Compound & Space group & System & Theory & Result \\
\hline
SrAg2GeSe4 & I222 & - & HSEsol & atomic volume 24.9 A^3/atom \\
tetragonal AgSrSF & P4/nmm, No. 129 & - & r2SCANh & E$_{form}$ -2.30 eV/atom \\
monoclinic bismuth osmium oxide BiOsO$_4$ & P2/c, No. 13 & - & r2SCAN & theoretical density 9.83 g cm⁻³; energy relative to the most stable decomposition products 34 meV/atom; atomization energy per atom 4.79 eV/atom \\
orthorhombic intermetallic MgV$_2$Rh$_5$Pd$_4$ & Pmm2, No. 25 & - & r2SCAN & net magnetization 0.00 μB per atom \\
cubic intermetallic Ca$_3$Ir$_4$Sn$_4$ & I$\bar{4}$3m, No. 217 & - & r2SCAN & E$_{form}$ -0.56 eV/atom \\
tetragonal ThNTe & P4/nmm, No. 129 & - & r2SCAN+rVV10 & theoretical density 9.26 g cm⁻³; atomization energy per atom 6.15 eV/atom; total DOS at the Fermi energy 0.489 per eV per atom \\
tetragonal BiBa$_4$O$_2$Br & P4mm, No. 99 & - & r2SCANh & E$_{form}$ -2.26 eV/atom \\
rhombohedral intermetallic Ti$_2$Co$_4$TlIn & R$\bar{3}$m, No. 166 & double counting: fixed, kelvin: 600 & PBEsol+DMFT at 600 K with a fixed double counting & proportion of states on the magnetic ions at the poorer edge of the DMFT band gap, defined as 0 if the gap is absent or set by a broad band 0.0 % \\